Simulation summary

Within WC, TiNbMoZn (space group P4mm) is found to have a density of states within about 0.2 eV of the Fermi level of 0.865 states/eV per atom and a mean Fermi velocity of 2.815 10⁵ m/s.

KBeP (space group #187) was studied in DFT-HSE06, where its bulk modulus equals 48 GPa.

Within rVV10, Mo3S4SeTe (space group #8) is found to have a bulk modulus of 51 GPa.

Within PBEsol+DMFT, CrGeF6 (space group #148) is found to have a largest lasting moment of a d shell in the paramagnet of 3.877 μB and a largest instantaneous moment of a d shell of 3.908 μB.